Formula & Symmetry & Case & Theory & Remark & Electron band mass [m_0] \\
\hline
MnCl2 & C2/m & -3% biaxial strain in the (001) plane & rev-vdW-DF2 & doubtful & 1.95 \\